Calculated properties

Compound, Symmetry, Case, Method, Remark, Result
2H-MoS2, P63/mmc, "interstitial H, net spin 0 μB at charge +1 and 1 μB at charge 0", HSE06, such values missed their lab check, energy released on relaxing charge state +1 from the equilibrium geometry of charge state 0 to its own 0.72 eV; energy released on relaxing charge state 0 from the equilibrium geometry of charge state +1 to its own 0.33 eV
decomposition of surface-bound BH₃ to surface-bound BH₂ and H on Mo(321) with 3.0 coadsorbed (CH₃)₃CN per nm², -, cell cross-section 1.67 nm^2, optB88-vdW//rev-vdW-DF2, the same calculation in rev-vdW-DF2 missed its lab check on clean surfaces' barriers; the layer has a lower arrangement that the search missed; counts from the reactant's rearranged layer; the search may have missed a lower arrangement of the layer; the clean surface's cell may differ in width, "transition-state energy relative to that on the clean surface, both referenced to the gas phase -0.26 eV"
amorphous Al2O3 on bixbyite In2O3(001), -, "O vacancy with added F (charge +1; 1.4 Å into the amorphous Al2O3 from the interface; nearest its centre are F at 0.0 Å, Al at 1.7 Å and O at 2.5 Å) in a stack", PBEsol on HSE06 geometries, atoms' shifts narrowly missed their lab check; one small model of the interface, initial-state contribution to the defect-induced Al 2p binding-energy shift of an atom 1.7 Å from the defect's center 0.48 eV; initial-state contribution to the defect-induced O 1s binding-energy shift of an atom 2.5 Å from the defect's center 0.51 eV; initial-state contribution to the defect-induced O 1s binding-energy shift of an atom 2.7 Å from the defect's center 0.28 eV; initial-state contribution to the defect-induced In 3d binding-energy shift of an atom 2.7 Å from the defect's center 0.58 eV; initial-state contribution to the defect-induced O 1s binding-energy shift of an atom 2.8 Å from the defect's center 0.43 eV; initial-state contribution to the defect-induced Al 2p binding-energy shift of an atom 2.8 Å from the defect's center 0.55 eV
extra Co atom in amorphous SiOₓ with x = 1.5, -, "q = 0, ensemble mean over amorphous models, lowest-energy site in each", r2SCAN+rVV10 on r2SCAN geometries, not checked against measurements; the glass is a bond-switching model, dissolution energy relative to bulk Co 2.14 eV; formation energy with μ_Co set to the energy of an isolated Co atom -2.75 eV
the reaction CH3CH2I* → CH2CH2I* + H* on Ru(0001) precovered with 2.9 CH2CHCH2 per nm², -, 1.02 nm² cell, rev-vdW-DF2, -, "breaking C-H bond distance at the TS 1.54 Å; imaginary frequency of the transition state (magnitude, rigid slab) 958 cm-1; net adsorbate charge at the transition state from Bader analysis -0.21 e; ZPE correction to the forward barrier -0.18 eV"
hydroxylated m-HfO₂(001) with 7.6 bridging OH/nm², -, "band of the O-H stretch of hydrogen-bonded OH bonded to two Hf (the highest in wavenumber of 3 such; one mode per cell) at the reacting site before the step O-H* + (O)2HfCl2* → (O)3HfCl* + HCl (earlier: HfCl4 binds at O-H and loses Cl as HCl, then the grafted group loses Cl as HCl to another O-H; one surface proton had also moved), supercell cross-section 1.1 nm²", r2SCAN+rVV10, such values missed their lab check in r2SCAN+rVV10; rough for a hydrogen-bonded group, Morse-estimated fundamental ν_01 3108 cm-1
β-Si3N4(10-10) with 4.5 NH2 and 4.5 NH per nm², -, "O atom (bonded to Si of the surface; accepting 2 H bonds from N) of reacted O2 (split into O (on Si) and H2NO (with NH2 from the slab, with no bond to the surface)), coverage 0.76 per nm²", r2SCAN ΔSCF on r2SCAN+rVV10 geometries, "not checked against measurements; other products may be lower; less sure, as electrons probably drifted into a level that the hole pulls down", O 1s chemical shift referenced to the oxygen atom bonded to 2 H in the free H₂O molecule -6.30 eV; final-state effect on the O 1s core-electron binding energy shift from O bonded to 2 H in gaseous H₂O -4.67 eV
magnesium oxide, -, "Ga(Mg)–N(O) pair, charge -1, spin 1/2, about C4v symmetry, nucleus: O with 5 Mg at 2.02 to 2.11 Å and 1 Ga at 2.22 Å, 2.22 Å from the atom with the most spin, mean of 4 alike", HSE06, this charge is never the stable one, ¹⁷O A_iso -102 MHz; anisotropic part b of the ¹⁷O hyperfine interaction (A∥ = a_iso + 2b) -8.76 MHz; e²qQ/h for ¹⁷O -0.56 MHz; η_Q 0.81; local spin population from Voronoi analysis 0.065 electrons; N_s↑ − N_s↓ in the atom's PAW sphere 0.011 electrons
gallium nitride, -, "Sc(Ga)–V(N) pair, charge -1, spin 1, about Cs symmetry, nucleus: Sc with 3 N at 2.11 to 2.13 Å, part of the defect and with the most spin", r2SCAN on HSE06 geometries, the ground state is unsure, local spin population from Voronoi analysis 0.463 electrons
wurtzite ZnO, -, "substitutional technetium on the zinc site, net spin 3 μB at charge +2 and 4 μB at charge +1, in a metastable form at charge +2", r2SCAN, from an extrapolated curve; such values missed their lab check, "energy released on relaxing charge state +1 from the equilibrium geometry of charge state +2 to its own 0.88 eV; S (q = +1, from the q = +2 geometry) 29"
the reaction AlH3* → AlH2* + H* on Al-terminated NiAl(100), -, -, optB88-vdW//rev-vdW-DF2, the same calculation in rev-vdW-DF2 missed its lab check, activation energy (E_a) relative to the adsorbed reactant state 0.40 eV; transition-state energy relative to the gas-phase reactant -2.42 eV
otherwise adsorbate-free AlN(101̄0) surface, -, "reaction NH2* + H* → NH* + H2(g) (elimination from an adsorbed fragment; the group's H leaves with the other site's H) at two bonded surface atoms (Al-NH2 and N-H), periodic surface cell, 1.23 nm²", HSE06-D3(BJ)//r2SCAN+rVV10, not checked against measurements; a structure isn't fully relaxed; other bonds change too; the path's product lies well above the lowest; the surface rearranged as it relaxed, barrier for the back reaction of the adsorbed products 1.41 eV
tungsten disulfide, P6₃/mmc, "2H, relaxed (pure) shear in the (0001)[11̄00] system", r2SCAN+rVV10, -, stiffness of the softest long-wavelength acoustic mode at a shear strain of 5.2% 0.8 GPa
missing Si atom close to the Si₂N₂O/Si(001) heterointerface, -, "Si side of interface 2, 9.0 Å in, site bound to 4 Si", r2SCAN, one site in one model; the defect moves or rebonds away from this site; a broken-symmetry spin state; the same calculation in HSE06 missed its lab check, effective U for charge state -1 0.29 eV
rhombohedral BTO, -, Zr(Ti), DD-RSH-CAM, this charge state isn't settled, d_NN(Zr–O) at q = +2 1.96 Å; Zr dopant offset from the lattice site at q = +2 0.35 Å; d_NN(Zr–O) at q = +1 2.03 Å; Zr dopant offset from the lattice site at q = +1 0.19 Å; d_NN(Zr–O) at q = 0 2.04 Å; Zr dopant offset from the lattice site at q = 0 0.18 Å
bixbyite indium(III) oxide, -, "Se(O), defect charge +4, off-center Se resembling an interstitial next to a vacancy, scattering by free carriers excluded, 1e20 defects per cm³", PBEsol (partly with r2SCAN force constants) + T-matrix and Boltzmann transport, the same calculation in r2SCAN missed its lab check on dopants that give free carriers; the defect's scattering is probably a little low, mean inverse phonon lifetime at 0.5 THz from defect-induced force-constant changes alone 0.45 ns⁻¹; mean inverse phonon lifetime at 1 THz from defect-induced force-constant changes alone 9.5 ns⁻¹; mean inverse phonon lifetime at 1.5 THz from defect-induced force-constant changes alone 100 ns⁻¹; mean inverse phonon lifetime at 2 THz from defect-induced force-constant changes alone 210 ns⁻¹; mean inverse phonon lifetime at 3 THz from defect-induced force-constant changes alone 180 ns⁻¹; mean inverse phonon lifetime at 4 THz from defect-induced force-constant changes alone 170 ns⁻¹
amorphous 5:1:6 indium-gallium-zinc oxide, -, "12 O atoms (those within 4 Å of the defect) at an O vacancy holding one H (charge -1; as H on metal; the missing O was bonded to 2 In and 2 Zn; nearest metals Zn at 2.0 Å, In at 2.0 Å, Zn at 2.2 Å, In at 2.4 Å and Zn at 3.1 Å)", r2SCAN, "not checked against measurements; a learned potential made the glass; it may ionize in a larger cell; metals trap two of the electrons, and in HSE06 such forms are almost never as stable as charge +1; without the cell's charged background, about 0.2 eV higher per unit of positive charge", mean initial-state ΔE_B(O 1s) relative to the same atoms with no defect -0.04 eV
hexagonal La2O3, P-3m1, "Ni on La's site, charge -2, spin 1/2, about C1 symmetry, nucleus: La with 7 O at 2.33 to 2.98 Å, 3.51 Å from the atom with the most spin, mean of 2 alike", PBEsol on HSE06 geometries, hardly checked against measurements for such a metal; the isotropic part lacks core polarization, ¹³⁹La isotropic hyperfine coupling constant -4.88 MHz; axial component T of the ¹³⁹La A-tensor (A∥ = a_iso + 2T) 0.77 MHz
short-circuited TiN(111)/Pca2_1-Hf₀.₅Zr₀.₅O₂(001)/TiN(111) heterostructure with each electrode terminated by its N plane, -, "monodomain ordered-alloy film 8 cation layers thick, rock-salt TiN strained into registry with it, atomically sharp interfaces, cubic fluorite taken as zero polarization, H added to the top interface at 1/2 per outermost cation, P_down state (away from the top electrode)", TASK on r2SCAN+rVV10 geometries, not checked against measurements; an electrode reconstructed; an electrode reconstructed in the reference capacitor, electron barrier shift ΔΦ_e at the upper interface (nonstoichiometric minus stoichiometric) -0.78 eV
Si(110) slab with every first-layer Si singly terminated by H, -, "C atom (in C5H3F6O2; bonded to 2 C and O) of reacted hexafluoroacetylacetone (enol) (turned into C5H3F6O2 (with H from the slab, on Si)), adsorbate coverage of 0.80 per nm²", HSE06 ΔSCF on r2SCAN+rVV10 geometries, "its lab check passed, but had no case like this; other products may be lower; less sure, as electrons probably drifted into a level that the hole pulls down", "E_B(C 1s) (adsorbate-free surface E_vac = 0, calibrated to one experimental line) 291.92 eV"
amorphous In-Ga-Zn oxide (In:Ga:Zn = 2:3:1), -, "Ga atom (bonded to 5 O; 3.88 Å from the defect) at an O vacancy holding one H (charge +1; as H on metal; the missing O was bonded to 1 In, 1 Ga and 2 Zn; nearest metals Zn at 1.9 Å, Zn at 2.0 Å, Ga at 2.1 Å, In at 2.4 Å and In at 3.3 Å)", LAK on r2SCAN geometries, "such values missed their lab check; a learned potential made the glass; the sign means little, as η is near 1", C_Q(⁷¹Ga) -10.8 MHz
atomic hydrogen adsorbed on the Ir(111) surface at a cyclopentadienyl precoverage of 2.5 nm⁻², -, cell cross-section 1.61 nm^2, r2SCAN+rVV10//rev-vdW-DF2, the same calculation in rev-vdW-DF2 missed its lab check on clean surfaces; the clean surface's cell may differ in width, adsorption energy difference from the bare surface (positive if weaker) 0.03 eV
"Si₃H₈(ads) → SiH₃SiHSiH₃(ads) + H(ads) on MoSi₂(112) (tetragonal, Si termination, I precoverage 5.6 nm⁻²)", -, cell cross-section 1.24 nm^2, harmonic transition-state theory on optB88-vdW//rev-vdW-DF2, "the same calculation in rev-vdW-DF2 missed its lab check on clean surfaces' barriers; the surface itself rearranges; the barrier may be far too high, as the path may not begin at the reactant's lowest pose; the layer rearranges into a higher form than its reference, and a lower one may exist; the search may have missed a lower arrangement of the layer", log10 of the forward rate constant in s⁻¹ at 200 °C -1.7; log10 of the forward rate constant in s⁻¹ at 300 °C 0.7; log10 of the forward rate constant in s⁻¹ at 400 °C 2.4
amorphous In-Zn oxide (In:Zn = 1:1), -, "O atom (bonded to 2 In and 1 Zn; 3.41 Å from the defect) at an O vacancy with one H 2.0 Å away (charge -1; as H on metal; the missing O was bonded to 1 In and 3 Zn; the metals nearest to the vacant site are In at 1.6 Å, Zn at 1.9 Å, Zn at 2.1 Å, Zn at 2.6 Å and Zn at 3.3 Å)", r2SCAN, "such values missed their lab check; a learned potential made the glass; it may ionize in a larger cell; metals trap two of the electrons, and in HSE06 such forms are almost never as stable as charge +1", ¹⁷O C_Q 5.44 MHz; asymmetry parameter η of the electric field gradient tensor 0.37